At the RPBE level, Sn diffusion along the Σ5 (210)[001] symmetric tilt grain boundary in fcc Rh (remark: the same calculation in r2SCAN missed its lab check) shows an energy of substitutional Sn above the most favourable Sn configuration there of 0.00 eV, a substitutional tin–rhodium vacancy pair energy relative to the most stable tin state there of 0.35 eV and an energy difference between the Sn interstitial or interstitialcy and the most stable state of Sn there of 0.99 eV.